DFT-r2SCAN gives Mg2NiZnGe2 (P-4m2) (spin-orbit: if heavy) a r2SCAN electron-phonon resistivity at room temperature in the lowest-resistivity direction, including any SOC correction of 10.94 μΩ-cm, a resistivity anisotropy ρ_max/ρ_min (r2SCAN, with any spin-orbit correction) of 1.82, a phonon-limited resistivity at 77 K from the Ziman formula (r2SCAN, including any spin-orbit correction) of 2.04 μΩ-cm, a phonon-limited TCR at room temperature (r2SCAN, including any SOC correction) of 0.362 % per K, a Drude relaxation time at room temperature (r2SCAN, with any spin-orbit correction) of 14.6 fs and a ħω_p (r2SCAN, incl. any SOC correction) of 5.11 eV.
DFT-r2SCAN predicts that ScZrB2N (R3m) (spin-orbit: if heavy) has a r2SCAN electron-phonon resistivity at room temperature in the lowest-resistivity direction, including any SOC correction of 16.05 μΩ-cm, a resistivity anisotropy ρ_max/ρ_min (r2SCAN, with any spin-orbit correction) of 1.26, a phonon-limited resistivity at 77 K from the Ziman formula (r2SCAN, including any spin-orbit correction) of 0.63 μΩ-cm, a phonon-limited TCR at room temperature (r2SCAN, including any SOC correction) of 0.538 % per K, a Drude relaxation time at room temperature (r2SCAN, with any spin-orbit correction) of 25.6 fs and a ħω_p (r2SCAN, incl. any SOC correction) of 3.20 eV.
DFT-r2SCAN gives ZrBeB (P-6m2) (spin-orbit: if heavy) a r2SCAN electron-phonon resistivity at room temperature in the lowest-resistivity direction, including any SOC correction of 12.58 μΩ-cm, a resistivity anisotropy ρ_max/ρ_min (r2SCAN, with any spin-orbit correction) of 1.21, a phonon-limited resistivity at 77 K from the Ziman formula (r2SCAN, including any spin-orbit correction) of 0.93 μΩ-cm, a phonon-limited (1/ρ)(dρ/dT) at room temperature of 0.469 % per K, a Drude relaxation time at room temperature (r2SCAN, with any spin-orbit correction) of 11.7 fs and a ħω_p (r2SCAN, incl. any SOC correction) of 5.60 eV.
DFT-r2SCAN gives Sc2SiS (I41/amd) (spin-orbit: if heavy) a r2SCAN electron-phonon resistivity at room temperature in the lowest-resistivity direction, including any SOC correction of 23.10 μΩ-cm, a resistivity anisotropy ρ_max/ρ_min (r2SCAN, with any spin-orbit correction) of 1.01, a phonon-limited resistivity at 77 K from the Ziman formula (r2SCAN, including any spin-orbit correction) of 1.75 μΩ-cm, a phonon-limited TCR at room temperature (r2SCAN, including any SOC correction) of 0.418 % per K, a Drude relaxation time at room temperature (r2SCAN, with any spin-orbit correction) of 32.0 fs and an unscreened plasma frequency ωp from the r²SCAN functional of 2.56 eV.
DFT-r2SCAN predicts that AlB2 (P6/mmm) (spin-orbit: if heavy) has a r2SCAN electron-phonon resistivity at room temperature in the lowest-resistivity direction, including any SOC correction of 3.55 μΩ-cm, a resistivity anisotropy ρ_max/ρ_min (r2SCAN, with any spin-orbit correction) of 1.19, a phonon-limited resistivity at 77 K from the Ziman formula (r2SCAN, including any spin-orbit correction) of 0.12 μΩ-cm, a phonon-limited TCR at room temperature (r2SCAN, including any SOC correction) of 0.550 % per K, a Drude relaxation time at room temperature (r2SCAN, with any spin-orbit correction) of 14.6 fs and a ħω_p (r2SCAN, incl. any SOC correction) of 9.19 eV.
DFT-r2SCAN gives Sc3MgB8 (P6/mmm) (spin-orbit: if heavy) a r2SCAN electron-phonon resistivity at room temperature in the lowest-resistivity direction, including any SOC correction of 9.63 μΩ-cm, a resistivity anisotropy ρ_max/ρ_min (r2SCAN, with any spin-orbit correction) of 1.82, a phonon-limited resistivity at 77 K from the Ziman formula (r2SCAN, including any spin-orbit correction) of 0.32 μΩ-cm, a phonon-limited (1/ρ)(dρ/dT) at room temperature of 0.553 % per K, a Drude relaxation time at room temperature (r2SCAN, with any spin-orbit correction) of 19.5 fs and a ħω_p (r2SCAN, incl. any SOC correction) of 4.70 eV.
DFT-r2SCAN predicts that ScO (Pmmn) has a r2SCAN electron-phonon resistivity at room temperature in the lowest-resistivity direction, including any SOC correction of 24.88 μΩ-cm.
DFT-r2SCAN predicts that AlB2-type BaGa2 (P6/mmm) (spin-orbit: if heavy) has a r2SCAN electron-phonon resistivity at room temperature in the lowest-resistivity direction, including any SOC correction of 63.53 μΩ-cm, a resistivity anisotropy ρ_max/ρ_min (r2SCAN, with any spin-orbit correction) of 3.33, a phonon-limited resistivity at 77 K from the Ziman formula (r2SCAN, including any spin-orbit correction) of 16.38 μΩ-cm, a phonon-limited TCR at room temperature (r2SCAN, including any SOC correction) of 0.348 % per K, a Drude relaxation time at room temperature (r2SCAN, with any spin-orbit correction) of 6.9 fs and an unscreened plasma frequency ωp from the r²SCAN functional of 2.92 eV.
DFT-r2SCAN gives CoNiBe2 (I4/mmm) a r2SCAN electron-phonon resistivity at room temperature in the lowest-resistivity direction, including any SOC correction of 3.65 μΩ-cm.
DFT-r2SCAN gives Zr2SiSe (P63/mmc) (spin-orbit: if heavy) a r2SCAN electron-phonon resistivity at room temperature in the lowest-resistivity direction, including any SOC correction of 25.38 μΩ-cm, a resistivity anisotropy ρ_max/ρ_min (r2SCAN, with any spin-orbit correction) of 1.48, a phonon-limited resistivity at 77 K from the Ziman formula (r2SCAN, including any spin-orbit correction) of 4.03 μΩ-cm, a phonon-limited TCR at room temperature (r2SCAN, including any SOC correction) of 0.373 % per K, a Drude relaxation time at room temperature of 19.4 fs and an unscreened plasma frequency ωp from the r²SCAN functional of 2.98 eV.
DFT-r2SCAN gives CuBe7B2 (P4mm) (spin-orbit: if heavy) a r2SCAN electron-phonon resistivity at room temperature in the lowest-resistivity direction, including any SOC correction of 6.89 μΩ-cm, a resistivity anisotropy ρ_max/ρ_min (r2SCAN, with any spin-orbit correction) of 2.13, a phonon-limited resistivity at 77 K from the Ziman formula (r2SCAN, including any spin-orbit correction) of 0.59 μΩ-cm, a phonon-limited (1/ρ)(dρ/dT) at room temperature of 0.473 % per K, a Drude relaxation time at room temperature (r2SCAN, with any spin-orbit correction) of 16.0 fs and a ħω_p (r2SCAN, incl. any SOC correction) of 6.05 eV.
DFT-r2SCAN gives ScZr3Be2B6 (P6/mmm) (spin-orbit: if heavy) a r2SCAN electron-phonon resistivity at room temperature in the lowest-resistivity direction, including any SOC correction of 12.98 μΩ-cm, a resistivity anisotropy ρ_max/ρ_min (r2SCAN, with any spin-orbit correction) of 1.37, a phonon-limited resistivity at 77 K from the Ziman formula (r2SCAN, including any spin-orbit correction) of 0.78 μΩ-cm, a phonon-limited (1/ρ)(dρ/dT) at room temperature of 0.510 % per K, a Drude relaxation time at room temperature (r2SCAN, with any spin-orbit correction) of 15.7 fs and a ħω_p (r2SCAN, incl. any SOC correction) of 4.68 eV.
DFT-r2SCAN predicts that monoclinic CoGe (C2/m) has a r2SCAN electron-phonon resistivity at room temperature in the lowest-resistivity direction, including any SOC correction of 6.31 μΩ-cm.
DFT-r2SCAN predicts that Ti3BeB5 (R32) (spin-orbit: if heavy) has a r2SCAN electron-phonon resistivity at room temperature in the lowest-resistivity direction, including any SOC correction of 6.50 μΩ-cm, a resistivity anisotropy ρ_max/ρ_min (r2SCAN, with any spin-orbit correction) of 1.14, a phonon-limited resistivity at 77 K from the Ziman formula (r2SCAN, including any spin-orbit correction) of 0.20 μΩ-cm, a phonon-limited (1/ρ)(dρ/dT) at room temperature of 0.536 % per K, a Drude relaxation time at room temperature (r2SCAN, with any spin-orbit correction) of 27.7 fs and a ħω_p (r2SCAN, incl. any SOC correction) of 5.11 eV.
DFT-r2SCAN gives Ni2ZnAl (Fm-3m) (spin-orbit: if heavy) a r2SCAN electron-phonon resistivity at room temperature in the lowest-resistivity direction, including any SOC correction of 6.07 μΩ-cm, a resistivity anisotropy ρ_max/ρ_min (r2SCAN, with any spin-orbit correction) of 1.00, a phonon-limited resistivity at 77 K from the Ziman formula (r2SCAN, including any spin-orbit correction) of 0.99 μΩ-cm, a phonon-limited TCR at room temperature (r2SCAN, including any SOC correction) of 0.363 % per K, a Drude relaxation time at room temperature (r2SCAN, with any spin-orbit correction) of 15.6 fs and a ħω_p (r2SCAN, incl. any SOC correction) of 7.19 eV.
DFT-r2SCAN predicts that Ru4AlSi3 (R-3m) (spin-orbit: if heavy) has a r2SCAN electron-phonon resistivity at room temperature in the lowest-resistivity direction, including any SOC correction of 5.84 μΩ-cm, a resistivity anisotropy ρ_max/ρ_min (r2SCAN, with any spin-orbit correction) of 1.20, a phonon-limited resistivity at 77 K from the Ziman formula (r2SCAN, including any spin-orbit correction) of 1.00 μΩ-cm, a phonon-limited TCR at room temperature (r2SCAN, including any SOC correction) of 0.372 % per K, a Drude relaxation time at room temperature (r2SCAN, with any spin-orbit correction) of 23.9 fs and a ħω_p (r2SCAN, incl. any SOC correction) of 5.75 eV.